With PBEsol+U, we obtain for VMg2O3 (space group P-3m1) a wavenumber of the highest-lying longitudinal polar phonon of 678 cm-1. With r2SCAN meta-GGA, we obtain for ZnMg2LaP3 (space group P6_3/mmc) a wavenumber of the highest-lying longitudinal polar phonon of 423 cm-1. With r²SCAN and r²SCAN+rVV10, we obtain for BiSb7Te12 (space group C2/m) a wavenumber of the highest-lying longitudinal polar phonon of 162 cm-1. Calculations on CoSbAsO6 (space group P-31c) with r²SCAN+U and HSE06 yield a wavenumber of the highest-lying longitudinal polar phonon of 745 cm-1. Calculations on AgMgCrF6 (space group P-31c) with r²SCAN+U and HSE06 yield a wavenumber of the highest-lying longitudinal polar phonon of 616 cm-1. Calculations on LiHoP4O12 (space group C2/c) with r2SCAN meta-GGA yield a wavenumber of the highest-lying longitudinal polar phonon of 1339 cm-1. Calculations on HfCa2O4 (space group Pbam) with r2SCAN meta-GGA yield a wavenumber of the highest-lying longitudinal polar phonon of 644 cm-1. With r²SCAN and r²SCAN+rVV10, we obtain for CaSr4S5 (space group I4/mmm) a wavenumber of the highest-lying longitudinal polar phonon of 322 cm-1. With r²SCAN+U and HSE06, we obtain for VLiRb2Cl6 (space group C2/m) a wavenumber of the highest-lying longitudinal polar phonon of 359 cm-1. With r2SCAN meta-GGA, we obtain for Ag5PO4Se (space group P4/nmm) a wavenumber of the highest-lying longitudinal polar phonon of 1029 cm-1. Calculations on calciborite (CaB2O4) (space group Pccn) with r2SCAN meta-GGA yield a wavenumber of the highest-lying longitudinal polar phonon of 1454 cm-1. With r2SCAN meta-GGA, we obtain for type-I clathrate Si a wavenumber of the highest-lying longitudinal polar phonon of 469 cm-1. When Si (diamond, Fd-3m) is measured, the zone-centre LO phonon is 508 cm⁻¹ (290 K). Calculations on FeCl2 (space group C2/m) with r²SCAN+U+rVV10 and HSE06 yield a wavenumber of the highest-lying longitudinal polar phonon of 302 cm-1. With r²SCAN and r²SCAN+rVV10, we obtain for HgYCsSe3 (space group Cmcm) a wavenumber of the highest-lying longitudinal polar phonon of 216 cm-1. With r²SCAN and HSE06, we obtain for PdBF5 (space group P4/n) a wavenumber of the highest-lying longitudinal polar phonon of 1140 cm-1. With r2SCAN meta-GGA, we obtain for Sn3P2O8 (space group P2_1/c) a wavenumber of the highest-lying longitudinal polar phonon of 1154 cm-1.